Simulation summary

monoclinic LiMo₂SbO₈ (space group C2/c), 121Sb nuclear gamma resonance (NGR) spectrum by r²SCAN → Sb Mössbauer shift δ (w.r.t. InSb) -5.13 mm/s, signed quadrupole coupling constant (QCC) of Sb 15.43 mm/s, Sb-site Vzz -35.2 ×10²¹ V/m², asymmetry parameter of the electric field gradient at Sb 0.33
Sc5Ga2Sb (space group I4/mcm), 121Sb Mössbauer spectrum by r²SCAN → Sb Mössbauer shift δ (w.r.t. InSb) 1.91 mm/s, signed quadrupole coupling constant (QCC) of Sb -1.15 mm/s, Sb-site Vzz 2.62 ×10²¹ V/m², asymmetry parameter of the electric field gradient at Sb 0.00
orthorhombic Pd₈GaSb₂ (space group Immm), 121Sb nuclear gamma resonance (NGR) spectrum by r²SCAN → Sb Mössbauer shift δ (w.r.t. InSb) 1.84 mm/s, signed quadrupole coupling constant (QCC) of Sb 1.48 mm/s, Sb-site Vzz -3.38 ×10²¹ V/m², asymmetry parameter of the electric field gradient at Sb 0.59
orthorhombic TaSbO₄ (space group Pnna), 121Sb nuclear gamma resonance (NGR) spectrum by r²SCAN → Sb Mössbauer shift δ (w.r.t. InSb) -5.60 mm/s, signed quadrupole coupling constant (QCC) of Sb 14.79 mm/s, Sb-site Vzz -33.7 ×10²¹ V/m², asymmetry parameter of the electric field gradient at Sb 0.36
La2MgCoSb (space group P4/mmm), 121Sb Mössbauer spectrum by r²SCAN+rVV10 → Sb Mössbauer shift δ (w.r.t. InSb) 0.94 mm/s, signed quadrupole coupling constant (QCC) of Sb -0.39 mm/s, Sb-site Vzz 0.88 ×10²¹ V/m², asymmetry parameter of the electric field gradient at Sb 0.00
orthorhombic Ti₆C₄Sb (space group Cmcm), 121Sb nuclear gamma resonance (NGR) spectrum by r²SCAN → Sb Mössbauer shift δ (w.r.t. InSb) 1.53 mm/s, signed quadrupole coupling constant (QCC) of Sb -4.29 mm/s, Sb-site Vzz 9.79 ×10²¹ V/m², asymmetry parameter of the electric field gradient at Sb 0.36
monoclinic Fe₂SbI₈ (space group Cm), 121Sb nuclear gamma resonance (NGR) spectrum by r²SCAN+rVV10 → Sb Mössbauer shift δ (w.r.t. InSb) -7.80 mm/s, signed quadrupole coupling constant (QCC) of Sb 0.87 mm/s, Sb-site Vzz -1.99 ×10²¹ V/m², asymmetry parameter of the electric field gradient at Sb 0.13
tetragonal Ti₁₀NiSnSb₄ (space group I422), 121Sb nuclear gamma resonance (NGR) spectrum by r²SCAN → Sb Mössbauer shift δ (w.r.t. InSb) 2.28 mm/s, signed quadrupole coupling constant (QCC) of Sb -5.51 mm/s, Sb-site Vzz 12.6 ×10²¹ V/m², asymmetry parameter of the electric field gradient at Sb 0.70
trigonal gold diantimonide (space group P3̄m1), 121Sb nuclear gamma resonance (NGR) spectrum by r²SCAN+rVV10 → Sb Mössbauer shift δ (w.r.t. InSb) -2.09 mm/s, signed quadrupole coupling constant (QCC) of Sb -1.26 mm/s, Sb-site Vzz 2.88 ×10²¹ V/m², asymmetry parameter of the electric field gradient at Sb 0.00
monoclinic BaZnSbF₇ (space group P2₁/c), 121Sb nuclear gamma resonance (NGR) spectrum by r²SCAN → Sb Mössbauer shift δ (w.r.t. InSb) -8.95 mm/s, signed quadrupole coupling constant (QCC) of Sb 9.87 mm/s, Sb-site Vzz -22.5 ×10²¹ V/m², asymmetry parameter of the electric field gradient at Sb 0.24
orthorhombic Ti₈WSb₂ (space group Immm), 121Sb nuclear gamma resonance (NGR) spectrum by r²SCAN → Sb Mössbauer shift δ (w.r.t. InSb) 2.81 mm/s, signed quadrupole coupling constant (QCC) of Sb -2.22 mm/s, Sb-site Vzz 5.07 ×10²¹ V/m², asymmetry parameter of the electric field gradient at Sb 0.95
SrSbS2I (space group P21/m), 121Sb Mössbauer spectrum by r²SCAN+rVV10 → Sb Mössbauer shift δ (w.r.t. InSb) -4.74 mm/s, signed quadrupole coupling constant (QCC) of Sb 12.22 mm/s, Sb-site Vzz -27.9 ×10²¹ V/m², asymmetry parameter of the electric field gradient at Sb 0.84
monoclinic Rh₃Sb₂Te₂ (space group P2₁/c), 121Sb nuclear gamma resonance (NGR) spectrum by r²SCAN → Sb Mössbauer shift δ (w.r.t. InSb) -0.12 mm/s, signed quadrupole coupling constant (QCC) of Sb -11.74 mm/s, Sb-site Vzz 26.8 ×10²¹ V/m², asymmetry parameter of the electric field gradient at Sb 0.22
trigonal CrSnSbO₆ (space group P3̄1c), 121Sb nuclear gamma resonance (NGR) spectrum by r²SCAN → Sb Mössbauer shift δ (w.r.t. InSb) 7.97 mm/s, signed quadrupole coupling constant (QCC) of Sb -1.55 mm/s, Sb-site Vzz 3.54 ×10²¹ V/m², asymmetry parameter of the electric field gradient at Sb 0.00
monoclinic NaTl₂SbBr₆ (space group P2₁/c), 121Sb nuclear gamma resonance (NGR) spectrum by r²SCAN+rVV10 → Sb Mössbauer shift δ (w.r.t. InSb) -9.83 mm/s, signed quadrupole coupling constant (QCC) of Sb 0.41 mm/s, Sb-site Vzz -0.94 ×10²¹ V/m², asymmetry parameter of the electric field gradient at Sb 0.37
tetragonal Na₂Sc₂Sb₂O (space group I4/mmm), 121Sb nuclear gamma resonance (NGR) spectrum by r²SCAN → Sb Mössbauer shift δ (w.r.t. InSb) 1.18 mm/s, signed quadrupole coupling constant (QCC) of Sb 0.38 mm/s, Sb-site Vzz -0.87 ×10²¹ V/m², asymmetry parameter of the electric field gradient at Sb 0.00
NaTl2SbS4 (space group Pmn21), 121Sb Mössbauer spectrum by r²SCAN+rVV10 → Sb Mössbauer shift δ (w.r.t. InSb) 2.60 mm/s, signed quadrupole coupling constant (QCC) of Sb -1.86 mm/s, Sb-site Vzz 4.25 ×10²¹ V/m², asymmetry parameter of the electric field gradient at Sb 0.36
Ba4GaSbO8 (space group Cmmm), 121Sb Mössbauer spectrum by r²SCAN → Sb Mössbauer shift δ (w.r.t. InSb) 7.70 mm/s, signed quadrupole coupling constant (QCC) of Sb 1.81 mm/s, Sb-site Vzz -4.12 ×10²¹ V/m², asymmetry parameter of the electric field gradient at Sb 0.04
trigonal TlSrSbI₆ (space group P312), 121Sb nuclear gamma resonance (NGR) spectrum by r²SCAN+rVV10 → Sb Mössbauer shift δ (w.r.t. InSb) -8.45 mm/s, signed quadrupole coupling constant (QCC) of Sb 0.01 mm/s, Sb-site Vzz -0.016 ×10²¹ V/m², asymmetry parameter of the electric field gradient at Sb 0.00
Ni2NbSb (space group P63/mmc), 121Sb Mössbauer spectrum by r²SCAN → Sb Mössbauer shift δ (w.r.t. InSb) 3.33 mm/s, signed quadrupole coupling constant (QCC) of Sb -0.14 mm/s, Sb-site Vzz 0.33 ×10²¹ V/m², asymmetry parameter of the electric field gradient at Sb 0.00
Tl3SbS4 (space group P-1), 121Sb Mössbauer spectrum by r²SCAN+rVV10 → Sb Mössbauer shift δ (w.r.t. InSb) 2.48 mm/s, signed quadrupole coupling constant (QCC) of Sb -1.58 mm/s, Sb-site Vzz 3.60 ×10²¹ V/m², asymmetry parameter of the electric field gradient at Sb 0.20
orthorhombic Cs₂PdSb₂ (space group Cmcm), 121Sb nuclear gamma resonance (NGR) spectrum by r²SCAN+rVV10 → Sb Mössbauer shift δ (w.r.t. InSb) 0.02 mm/s, signed quadrupole coupling constant (QCC) of Sb -9.88 mm/s, Sb-site Vzz 22.5 ×10²¹ V/m², asymmetry parameter of the electric field gradient at Sb 0.08
monoclinic Ba₄Bi₃SbO₁₂ (space group C2/m), 121Sb nuclear gamma resonance (NGR) spectrum by r²SCAN → Sb Mössbauer shift δ (w.r.t. InSb) 7.32 mm/s, signed quadrupole coupling constant (QCC) of Sb 0.46 mm/s, Sb-site Vzz -1.06 ×10²¹ V/m², asymmetry parameter of the electric field gradient at Sb 0.06
rhombohedral antimony trisulfide (space group R3̄m), 121Sb nuclear gamma resonance (NGR) spectrum by r²SCAN+rVV10 → Sb Mössbauer shift δ (w.r.t. InSb) -7.97 mm/s, signed quadrupole coupling constant (QCC) of Sb 0.39 mm/s, Sb-site Vzz -0.90 ×10²¹ V/m², asymmetry parameter of the electric field gradient at Sb 0.00